Calculated properties

Sb3Se2 (R-3m, #166)
functional: DFT-PBEsol
remark: without LO-TO splitting
highest zone-center phonon frequency: 172 cm-1

Ba2Zn4AlGaGe2 (Amm2)
functional: DFT-PBEsol
formation energy: -0.37 eV/atom